First-principles data

r²SCAN+rVV10 predicts that HCl adsorption on OH- and H-covered Ge(100)-2×1, one OH and one H per dimer, all OH on the same side of the row (molecular adsorbate, areal density 0.78 nm⁻²) (remark: at best metastable, as a reacted form is lower in r2SCAN+rVV10) has a min. d(H···O), H-bond with the adsorbed molecule's Cl-H as the donor of 1.51 Å and a largest adsorption-induced change in Cl-H bond length of 0.090 Å.
rev-vdW-DF2//r²SCAN+rVV10 predicts that the etch step (*Ge)2(*GeH)SiH + H2O(g) → (*Ge)(*GeH)SiH(OH) + *GeH (H2O breaking the Si-Ge back bond) on H-terminated Si$_{0.5}$Ge$_{0.5}$(100)-(2×1) with one H per dimer atom (at the Si atom initially bonded to one H (1.49 Å) and three Ge (2.38, 2.39, 2.45 Å), 2.39 Å bond cleaved, 1.22 nm² surface cell) (remark: r2SCAN+rVV10 missed its lab check on barriers; one random arrangement of the alloy) has a reaction barrier measured from the adsorbed initial state of 1.30 eV, an E(TS) − E(separated reactants) of 1.09 eV, a ΔE‡_rev of 1.09 eV and an overall activation barrier ΔE‡ (largest uphill difference between any state and a subsequent one) of 1.30 eV.
PBE0-D3(BJ)//ωB97X-D3(BJ) predicts that gaseous AlMe2(PH3) (name: dimethyl(phosphine)aluminium) (remark: not checked against measurements) has an ionization energy without geometry relaxation of 6.08 eV, an IE_ad of 5.32 eV, a vertical first electron affinity of 0.18 eV, an adiabatic electron affinity of 0.53 eV and an anion vertical electron detachment energy (VEDE) of 0.81 eV.
HSE06 hybrid DFT gives interstitial As in zinc-blende BP (F-43m) (remark: a lower state may be missing; not converged with the cell's size; this method missed its lab check) a charge-state transition level (0/+1) referenced to the VBM of 0.65 eV, a charge-state transition level (0/+1) under the CBM of 1.32 eV, a charge-state transition level (-1/0) referenced to the VBM of 1.17 eV and a charge-state transition level (-1/0) under the CBM of 0.79 eV.
detailed balance with unit sticking on optB88-vdW//rev-vdW-DF2 gives CH4 adsorbed on Ru/Si-terminated CsCl-type RuSi(110) (remark: the same calculation in rev-vdW-DF2 missed its lab check on binding energies) a log10 k$_{des}$(200 °C) in s⁻¹ of 11.1, a log10 k$_{des}$(300 °C) in s⁻¹ of 11.2 and a log10 k$_{des}$(400 °C) in s⁻¹ of 11.2.
DFT (PBEsol) gives the Al adatom on Al-terminated D023 Al3Zr(001) (ideal cut, lowest-energy termination) (remark: the same calculation in r2SCAN missed its lab check on pure metals' adatoms; this ideal face wouldn't be stable in equilibrium) a barrier height for migration of 0.59 eV, an activation energy for diffusion (formation + migration), stoichiometric crystal at 300 °C of 0.83 eV and a migration barrier counted from the lowest metastable state on its path of 0.31 eV.
r2SCAN meta-GGA gives a Ga atom (bonded to 3 O and 1 H; to 4 O without the defect; 1.72 Å from the defect) at an O vacancy holding one H (charge +1; as H on metal; the missing O was bonded to 1 In and 2 Ga; nearest metals Ga at 1.8 Å, Ga at 1.8 Å, In at 2.2 Å, Zn at 3.4 Å and In at 3.4 Å) in low-density amorphous structure of InGaZnO$_4$ at 5.53 grams per cubic centimetre (remark: not checked against measurements; a learned potential made the glass; without the cell's charged background, about 0.2 eV higher per unit of positive charge; with the core hole its sign may differ) an initial-state gallium 1s core-electron binding energy minus its mean value in the film without defects of 0.40 eV and a change in the atom's initial-state Ga 1s binding energy on introducing the defect of 0.77 eV.
transition-state theory with Eckart tunneling on ωB97M-V//ωB97X-D3(BJ) gives the gas-phase silylation Ir(MeCp)(cod) + SiH4 → Ir(SiH3)(cod) + MeCpH (MeCpH: 1-methylcyclopentadiene, cod: 1,5-cyclooctadiene) (remark: not checked against measurements; in ωB97M-V at 300 °C it's limited by the products' separation, so only an upper bound) a log10 per-collision reaction probability (HPL, 100 °C) of -26.1, a log10 per-collision reaction probability (HPL, 200 °C) of -19.9, a log10 per-collision reaction probability (HPL, 300 °C) of -16.0 and a log10 per-collision reaction probability (HPL, 400 °C) of -14.0.
HSE06 on r²SCAN geometries gives an O atom (bonded to 4 Zn; 3.93 Å from the defect) at interstitial H (charge +1; as a hydroxyl; nearest metals Zn at 2.5 Å, Zn at 2.7 Å, Zn at 2.8 Å, Ga at 2.8 Å and Ga at 3.1 Å) in amorphous GaZnO_x (Ga/Zn = 1/2) (remark: such values missed their lab check; a learned potential made the glass; includes a lasting rearrangement of the glass) an oxygen-17 quadrupolar coupling C_Q of 3.27 MHz.
DFT (PBEsol) gives wurtzite Al$_{0.67}$Sc$_{0.33}$N alloyed with Ga at 16.7% of the cation sites ((0001) film, ε$_{xx}$ = ε$_{yy}$ = +2%, single SQS cell (Al$_{24}$Sc$_{16}$Ga$_8$N$_{48}$), lowest unconstrained switching pathway found, 48 f.u. switched) (remark: not checked against measurements) an energy barrier to polarisation reversal, ΔE$_b$ of 57.8 meV per formula unit.
HSE06-D3(BJ)//r²SCAN+rVV10 predicts that an inhibitor layer of pivalic acid (bound by tBuCOOH + NH2* → C5H9O2* + NH3) on amorphous Si3N4 with 4.3 NH2 and 4.3 NH per nm² (1.16 nm² cell) (remark: r2SCAN+rVV10 missed its lab check on layers' densities and losses; one patch of a glass that a learned potential made; the slab has a lower form) has a saturation coverage θ$_{sat}$ (filled until no sites remain or further molecules gain over 0.6 eV less than the first) of 2.6 molecules per nm².
CCSD(T)//ωB97X-D3(BJ) gives the reaction AlCl(OH)(g) + e⁻ → Al(OH)⁺(g) + Cl(g) + 2e⁻ (remark: not checked against measurements) a 0 K thermochemical limit for the reaction of 11.92 eV.
DFT-LDA gives perovskite CaTiO$_3$ with 1 Ti replaced by Sc and 1 O by F in a supercell of 8 formula units (lowest-energy configuration found, zero stress, space group P1, pseudocubic axes with a ≤ b ≤ c) (remark: not checked against measurements; functionals disagree on how polar it is; the cell is polar, so this may be a frozen ferroelectric's response; includes local shifts around the defects) a point-charge polarization with formal ionic charges of 1.1 μC cm⁻².
r²SCAN+rVV10 gives a free-standing (010) film of 6 cation layers cut from monoclinic (P21/c) Hf0.5Zr0.5O2 (Hf and Zr in alternate planes, with 4 H2O taken up on each face per 27 Å² cell) (remark: not checked against measurements; some molecules are loosely bound and turn easily; sensitive to the arrangement of H; the k-mesh can miss a band edge) an IP (surface with the higher vacuum level) of 6.89 eV, an IE (lower-E$_{vac}$ face) of 5.71 eV, a χ (face with higher E$_{vac}$) of 2.47 eV, an electron affinity (E$_{vac}$ − E$_C$), lower-E$_{vac}$ surface of 1.29 eV and a calculated energy gap (counting any surface states) of 4.41 eV.
HSE06 hybrid DFT predicts that a vacancy–N defect pair ($\mathrm{V_{O}}$–$\mathrm{N_{O}}$) in hafnon (HfSiO$_4$) (charge +2, spin 1/2, about Cs symmetry, nucleus: Hf with 6 O at 2.04 to 2.32 Å and 1 N at 2.20 Å, 2.2 Å from the atom with the most spin) (remark: the isotropic part lacks core polarization) has a ¹⁷⁷Hf isotropic hyperfine parameter a$_{iso}$ of -24.4 MHz and an axial part (A∥ − A$_{iso}$)/2 of the ¹⁷⁷Hf hyperfine tensor of -1.32 MHz.
LAK + Boltzmann transport predicts that D513 Cu2Al3(11-20) under a thin melt-quenched TiN layer (layer of 44 atoms per nm², mean of 2 samples, 142 Å² surface cell) (remark: the same calculation in r2SCAN missed its lab check on pure metals; a learned potential made the layer; so thin a layer can crystallize, which makes the result depend on the cell; a wider cell would probably scatter more) has a 1 − p, with p the Fuchs specularity parameter (0 for specular reflection) of 0.829, a resistivity size-effect coefficient per surface, Δρ × t, thick-film limit, average over current directions of 23.56 μΩ cm nm, a (ρ − ρ$_{bulk}$)·d per surface of a thick film, current parallel to [0001] of 28.13 μΩ cm nm and a (ρ − ρ$_{bulk}$)·d per surface of a thick film, current parallel to [1$\bar{1}$00] of 18.97 μΩ cm nm.
PBEsol ΔSCF on HSE06 geometries predicts that a Si atom (bonded to 4 N at 1.67 to 1.82 Å; 3.1 Å from the defect's centre; 6.9 Å into the amorphous Si3N4 from the interface) at an N vacancy (charge +1; 4.6 Å into the amorphous Si3N4 from the interface) in a stack of SiO$_2$ over Si$_3$N$_4$ (remark: atoms' shifts narrowly missed their lab check; one small model of the interface; the frozen core made Si's shifts 12% too large in test molecules) has a final-state shift ΔE$_{FS}$(Si 2p) vs. the mean line inside a-Si$_3$N$_4$ without the defect of 0.00 eV.
ωB97M-V//r²SCAN+rVV10 predicts that the etch reaction ZnF2(s) + HCOOH(g) → ZnF(HCOO)(g) + HF(g) of ZnF$_2$ (bulk) (P42/mnm) (remark: only r2SCAN+rVV10 has a lab check's verdict) has a ΔE$_{rxn}$ per atom removed (overall reaction) of 2.54 eV.
optB88-vdW//rev-vdW-DF2 gives the reaction HCOOH* + Cl* → HCOO* + HCl* on Rh(111) (remark: not checked against measurements) an energy change of the surface reaction, each species adsorbed on its own of 0.82 eV.
a collision-limit estimate on ωB97M(2)//PBE0-D3(BJ) gives the gas-phase reaction MoCl2(NH2)3 → MoCl(NH2)3 + Cl (remark: not checked against measurements; a ground state's spin is unsure) a log₁₀ of the upper-bound high-pressure-limit rate coefficient in s⁻¹ at 200 °C of -18.7, a log₁₀ of the upper-bound high-pressure-limit rate coefficient in s⁻¹ at 300 °C of -12.3 and a log₁₀ of the upper-bound high-pressure-limit rate coefficient in s⁻¹ at 400 °C of -7.8.
r²SCAN+rVV10 gives Be-doped anatase TiO$_2$ with 1 Be substituting for Ti and 1 oxygen vacancy per 8 formula units (lowest in energy of the arrangements tried, cell shape and volume relaxed, space group P1, parent anatase cell axes with a ≤ b) (remark: this method missed its lab check) a soft-mode frequency along the a axis of 291 cm-1, a polar soft-mode frequency ω$_{SM}$ along b of 210 cm-1, a wavenumber of the soft transverse optical phonon polarised along c of 424 cm-1, a fractional soft-mode contribution to ε$_{ion}$ along a of 0.13, a Δε$_{soft}$/ε$_{ion}$ along b of 0.11 and a soft-mode share of the c-axis lattice permittivity of 0.24.
r2SCAN meta-GGA gives a F–F defect pair ($\mathrm{F_{O}}$–$\mathrm{F_{O}}$) in corundum (Al$_2$O$_3$) (charge -2, atom: Al with 3 O at 1.94 to 2.15 Å, 1.2 Å from the defect) (remark: the vacancy's electrons may be shared out unevenly) a ground-state Bader charge of Al of 2.12 e and a defect-induced change in the Bader charge on aluminum of -0.39 e.
DD-PBE0 on r²SCAN geometries predicts that interstitial Rb in a-SiCN:H with 39 at.% H (charge state q = +1, arithmetic mean over cells) (remark: not checked against measurements; the glass is a bond-switching model) has a diffusion barrier for 10 Å of travel starting at the global-minimum site of 0.81 eV.
HSE06 hybrid DFT predicts that single Ti adatom on a freestanding 1T-PtSe$_2$ monolayer (remark: the same atoms are lower as another defect; such sites, shapes and spins missed their lab check) has a total spin moment, charge state +2 of 0.0 Bohr magnetons, a separation between the Ti atom and its closest neighbour, Se, for q = +2 of 2.40 Å, an elevation of the titanium atom above the sheet's outer plane of atoms with charge +2 of 0.04 Å, a Ti Bader charge, charge state +2 of 1.67 e, a total spin moment, charge state +1 of 1 Bohr magnetons and a separation between the Ti atom and its closest neighbour, Se, for q = +1 of 2.31 Å.
harmonic transition-state theory on optB88-vdW//rev-vdW-DF2 predicts that the elementary step Ni(CO)$_2$* + * → Ni(CO)* + CO* on Si-terminated NiSi$_2$(111) (remark: the same calculation in rev-vdW-DF2 missed its lab check on barriers) has a base-10 logarithm of the forward reaction rate constant in s⁻¹ at 200 °C of 4.1, a base-10 logarithm of the forward reaction rate constant in s⁻¹ at 300 °C of 5.5, a base-10 logarithm of the forward reaction rate constant in s⁻¹ at 400 °C of 6.5 and a log₁₀(k_−1/s⁻¹), reverse step, per site with θ = 1 for each reacting adsorbate, T = 300 °C of 9.7.
transition-state theory on PBE0-D3(BJ) gives the gas-phase reaction Si(nPr)(OMe)3 + HF → SiF(OMe)3 + C3H8 (remark: not checked against measurements; the barrier from the reactants' complex may be much higher) a base-10 logarithm of the per-molecule reaction rate in s⁻¹ at 200 °C and p(co-reactant) = 100 Pa of -12.2, a base-10 logarithm of the per-molecule reaction rate in s⁻¹ at 300 °C and p(co-reactant) = 100 Pa of -9.7 and a base-10 logarithm of the per-molecule reaction rate in s⁻¹ at 400 °C and p(co-reactant) = 100 Pa of -7.9.
transition-state theory on RPBE//r²SCAN+rVV10 predicts that the etch step (*Si)3SiCl + HF(g) → (*Si)3SiF + HCl(g) (HF replacing Cl) on Cl/Si(111) at a coverage of one Cl on every top-layer Si atom (lateral cell size: 1.15 nm²) (remark: r2SCAN+rVV10 missed its lab check on barriers; a higher saddle may lie on the way) has a log₁₀ of the barrier-crossing rate (s⁻¹ per free site) from the gas phase at 25 °C and 1 Torr of -25.9, a log₁₀ of the barrier-crossing rate (s⁻¹ per free site) from the gas phase at 250 °C and 1 Torr of -13.6 and a log₁₀ of the barrier-crossing rate (s⁻¹ per free site) from the gas phase at 600 °C and 1 Torr of -7.0.
RPA+rSE@PBEsol//r²SCAN+rVV10 predicts that adsorbed SiH$_4$ on an isolated S-deficient MoS$_2$ monolayer, one out of every 16 upper-face S atoms being absent (molecular adsorbate, areal density 0.72 nm⁻²) (remark: not checked against measurements) has an adsorbate binding energy E$_b$ (more negative = stronger binding) of -0.18 eV.
HSE06 hybrid DFT predicts that ZrO$_2$ in the tetragonal P42/nmc phase with 3.12% tellurium substitution on the cation sublattice (no applied stress, one SQS realization with cell contents Zr$_{31}$TeO$_{64}$) (remark: not checked against measurements) has a shortest pseudocubic lattice parameter of 5.087 Å, a median of the three pseudocubic lattice parameters of 5.087 Å and a longest pseudocubic axis of 5.217 Å.
r²SCAN+rVV10//rev-vdW-DF2 predicts that SiHI$_3$* dissociation to SiHI$_2$* + I* on the NiSi(111) surface exposing both Ni and Si (remark: not checked against measurements) has an energy change of the surface reaction, each species adsorbed on its own of -1.83 eV.
r²SCAN+rVV10 predicts that the band of the C-H stretch of CH3 bonded to Si (one mode per cell) on amorphous SiO2 with 4.1 Si-CH3 per nm² (1.5 nm² cell) (remark: one small patch, and a learned potential made the glass) has an avg. bond length (stretching bonds) of 1.077 Å and a longitudinal interatomic force constant (Cartesian IFC) of the bond of 32.9 eV/Å².
r²SCAN+rVV10 gives AlEt3 adsorbed on bare Cu2O(111) (molecular adsorbate, areal density 0.81 nm⁻²) (remark: distant slab atoms move, so it may depend on the cell's size; the surface is metastable, as it has a lower form; at best metastable, as a reacted form is lower in r2SCAN+rVV10) a shortest Al_ads–Cu_surf bond distance of 2.65 Å, a shortest C_ads–Cu_surf bond distance of 1.97 Å, a shortest Al_ads–O_surf bond distance of 1.83 Å, a shortest H_ads–Cu_surf bond distance of 1.78 Å, a largest adsorption-induced change in Al-C bond length of 0.286 Å and a largest adsorption-induced change in C-H bond length of 0.035 Å.